Task: estimate the r²SCAN result for Nb4 Ru5 Ta1 (#10) (uniaxial strain ε = +2.4% along [001]) (remark: doubtful).
Answer: energy relative to the unstrained cell 6.151 meV/atom

Task: estimate the PET-OMAD-S+D3(BJ) (machine-learned potential) result for Bi2 Ge3 O9 (#176) (-2.4% equibiaxial strain in (11-20)).
Answer: energy relative to the unstrained cell 6.710 meV/atom and mean in-plane stress, positive in tension -3.147 GPa

Task: estimate the N12 result for Cd2 Hg2 Se5 Zn1 (#119) (uniaxial strain ε = -1% along [001]).
Answer: energy relative to the unstrained cell 0.301 meV/atom and uniaxial stress, positive in tension -0.284 GPa

Task: estimate the GGA-PBEsol result for As5 Ga3 In5 Sb3 (#160) (+2.4% equibiaxial strain in (0001), other strain components zero).
Answer: energy relative to the unstrained cell 11.42 meV/atom and mean in-plane stress, positive in tension 2.593 GPa

Q: What does PET-MAD-S 1.6 (machine-learned potential) give for Be2HgZnTeSe3 (Cm) (+1.6% biaxial strain in the (001) plane, other dimensions held)?
A: The energy relative to the unstrained cell is 4.838 meV/atom and the mean in-plane stress, positive in tension is 2.044 GPa.

Q: What does GGA-PBEsol give for C1 Cd1 N2 (#166) ([11-20], [0001] shear strain component = +1.2%)?
A: The energy relative to the unstrained cell is 0.070 meV/atom and the shear stress is 0.141 GPa.

Task: estimate the r²SCAN result for Pt3Pd2In (Fddd) (-2% biaxial strain in the (001) plane) (remark: doubtful).
Answer: energy relative to the unstrained cell 10.71 meV/atom

Q: What does r²SCAN give for Ge4 Si3 Sn3 (#44) (+1.5% equibiaxial strain in (001))?
A: The energy relative to the unstrained cell is 3.955 meV/atom and the mean in-plane stress, positive in tension is 1.705 GPa.